Task: estimate the ωB97M-V//ωB97X-D3(BJ) result for gaseous SnEt2Cl2 (name: dichlorodiethyltin).
Answer: cation relaxation energy (E_relaxed − E_neutral geometry) -0.68 eV

Q: What does TASK on r2SCAN geometries give for bulk SiGe (F-43m) in which 0.926% of the germanium sites are occupied by phosphorus (impurity density 2.2×10²⁰ cm⁻³) (ordered alloy, periodically repeated neutral dopants, lattice constants fixed at the undoped r2SCAN values, no SOC) (remark: not checked against measurements)?
A: The ε_F − ε_c is 0.099 eV.

Task: estimate the r2SCAN result for an O atom (bonded to 3 Ga; 2.60 Å from the defect) at interstitial H (charge -1; as H on metal; nearest metals Ga at 1.5 Å, Ga at 2.9 Å, Ga at 2.9 Å, Ga at 3.0 Å and Ga at 3.0 Å) in amorphous Ga2O3 (remark: not checked against measurements; a learned potential made the glass; usually not the lowest form at this charge; includes a lasting rearrangement of the glass; without the cell's charged background, about 0.2 eV higher per unit of positive charge; with the core hole its sign may differ).
Answer: O 1s XPS binding energy shift (initial-state approximation) referenced to the mean of all O sites in the defect-free film 0.19 eV and initial-state O 1s core-level shift (CLS) from the same atom's binding energy in the pristine structure 0.22 eV

Task: estimate the ωB97M-V//ωB97X-D3(BJ) result for the gas-phase dissociation ZrF(NMe2)⁻ → ZrF + NMe2⁻ (remark: not checked against measurements; a ground state's spin is unsure).
Answer: D(0 K) 3.97 eV

Q: What does RPBE//rev-vdW-DF2 give for the reaction Ni(iPr-dad)2(g) + 3 Al(CH3)3(g) → NiAl3(s) + 6 CH3CCH(g) + 3/2 C2H2(g) + 4 HCN(g) + 14 H2(g) (iPr-dad: 1,4-diisopropyl-1,4-diazabutadiene) (remark: this method missed its lab check, putting depositions too far uphill)?
A: The reaction energy from total electronic energies is 22.01 eV, the Gibbs free energy change at 200 °C for gaseous reactants and products each at 1 bar is 4.66 eV, the Gibbs free energy change at 300 °C for gaseous reactants and products each at 1 bar is 1.75 eV and the Gibbs free energy change at 400 °C for gaseous reactants and products each at 1 bar is -1.18 eV.

Task: estimate the r2SCAN result for Sn on Nb's site at the top of the slip by 1/2[1-11] on (110) in Nb (Im-3m).
Answer: Q_Bader(Sn), site nearest the fault plane -0.91 e, d_NN(Sn), site closest to fault plane 2.882 angstrom, net atomic charge of Sn from Bader analysis, far from the fault -0.92 e, shortest interatomic distance to Sn at a site far from the fault 2.941 angstrom and ΔV_rel at a site remote from the fault plane 2.9 Å³

Task: estimate the LAK on r2SCAN geometries result for a Zn atom (bonded to 4 O; 2.99 Å from the defect) at an O vacancy (charge 0; the missing O was bonded to 2 In and 2 Zn; nearest metals Zn at 1.5 Å, In at 1.9 Å, In at 2.4 Å, Zn at 2.6 Å and Zn at 3.0 Å) in amorphous In-Zn oxide (In:Zn = 1:3) (remark: such values missed their lab check; a learned potential made the glass; it may ionize in a larger cell; includes a lasting rearrangement of the glass).
Answer: ⁶⁷Zn quadrupolar coupling constant C_Q -14.3 MHz

Q: What does ωB97M-V/SMD//B3LYP-D4 with no outer waters and a literature proton hydration energy give for [PtCl3(OH)3]²⁻(aq) + Cl⁻(aq) + H⁺(aq) ⇌ [PtCl4(OH)2]²⁻(aq) + H2O (remark: not checked against measurements, and ωB97M-V/SMD's mean absolute error on binding constants is 8.1 log units)?
A: The decimal logarithm of the equilibrium constant K at 25 °C is 12.4 and the standard Gibbs free energy of reaction at 25 °C is -70.5 kJ/mol.

Task: estimate the optB88-vdW//rev-vdW-DF2 result for SiH2Br2(ads) on Mo(111) (remark: the same calculation in rev-vdW-DF2 missed its lab check; some starts fell apart, so it may be short-lived).
Answer: binding energy to the surface (negative if bound) -0.94 eV and E_f [HBr(g)/SiH4(g)/H2(g) reference] -2.51 eV

Q: What does PBEsol on r2SCAN geometries give for one Ca interstitial in FSG (SiOF) with 7% F (averaged over the lowest-energy site in each cell) (remark: not checked against measurements; the glass is a bond-switching model)?
A: The (0/2+) charge transition level above the VBM is 3.52 eV.

Q: What does r2SCAN+rVV10 give for a 3-layer stack of BN in Ab Bc Ab stacking (anions in capital letters, lowest plane first, electric field D/ε0 applied along the stacking axis, positive bottom to top, atoms not allowed to move) (remark: not checked against measurements)?
A: The out-of-plane electronic polarisability per unit area over ε_0 (gradient of the potential step against field) is 6.17 angstrom.

Q: What does HSE06 give for a complex of an interstitial H atom and an As-on-N substitution in GaN (lowest-energy configuration for each charge state) (remark: not checked against measurements)?
A: The Fermi level above E_V at which the stable charge state changes between +1 and -1, for a hydrostatic volume change of -1.5% is 2.674 eV, the Fermi level above E_V at which the stable charge state changes between +1 and -1, for a hydrostatic volume change of +1.5% is 2.692 eV, the (+1/-1) charge transition level above the VBM at -2% biaxial strain in the (001) plane is 2.503 eV, the (+1/-1) charge transition level above the VBM at +2% biaxial strain in the (001) plane is 2.741 eV, the (+1/-1) charge transition level above the VBM at -1% strain under uniaxial stress along [100], most favorable defect orientation is 2.626 eV and the (+1/-1) charge transition level above the VBM at +1% strain under uniaxial stress along [100], most favorable defect orientation is 2.687 eV.